Simulation summary

compound  symmetry  system  method  remark  result
MoNi5  P-62m  -  DFT (LDA)  -  density of states within about 0.2 eV of the Fermi level 1.159 states/eV per atom
intermetallic CuSnBi  P6₃mc  -  WC  doubtful: it includes the strain energy of another functional's geometry  formation energy 0.08 eV per atom
CdPt5Sb  P4/mmm  -  DFT-r2SCAN  -  density 16.45 g/cm³; mean distance to the nearest neighbour 2.720 Å; lattice constant a 3.990 Å; lattice constant c 7.666 Å; mean distance from the Sb site to its 8 nearest neighbours 2.679 Å
CaBaPBr  R3m  -  GLLB-SC  doubtful  hole mass (harmonic mean over directions) 1.109 m_e
Nb₂Ta₂CN  P3̄m1  -  DFT (LDA)  -  density of states within about 0.2 eV of the Fermi level 0.388 states/eV per atom
lead scandium ruthenium oxide PbSc₂RuO₆  R3  (0001) biaxial strain, ε = -1%  r²SCAN+rVV10  -  density of states within about 0.2 eV of the Fermi level 0.171 states/eV per atom; spin polarisation near the Fermi level -100 %; largest spin moment on one atom 1.258 μB; energy relative to the unstrained cell 2.160 meV/atom; mean in-plane stress, positive in tension -2.621 GPa
AgZn2AlSe4  I-42m  -  r²SCAN+D3(BJ)  -  mean electronic relative permittivity 6.338; long-wavelength refractive index (mean over directions) 2.518
lanthanum tin oxide La₃SnO  Pm3̄m  -  SevenNet-0 (machine-learned potential)  -  lowest optical phonon at the zone centre (negative if imaginary) 37.16 cm⁻¹